Calculated properties

1. ordered HfGe0.5Si0.5O4 [Cmm2, No. 35]: mTASK hole mass (harmonic mean over directions) 2.067 m_e
2. CaPbCl4 [P4/mmm, No. 123]: r²SCAN hole mass (harmonic mean over directions) 1.199 m_e
3. GaAlB2As4 [Amm2]: r²SCAN hole mass (harmonic mean over directions) 0.195 m_e
4. ordered CaI1.25Cl0.75 [Cm, No. 8]: r²SCAN+rVV10 hole mass (harmonic mean over directions) 0.935 m_e, energy of mixing from CaI2 and CaCl2 in the R-3m structure 16.55 meV/atom